Computed values

Compound	Symmetry	Theory	Result
technetium dibromide (TcBr2)	C2/m	r²SCAN+rVV10	elastic constant (C46) 5.6 GPa
NiIrSn4	P4/mmm	r2SCAN	permittivity at 633 nm (ε1) 2.0; permittivity at 633 nm (ε2) 20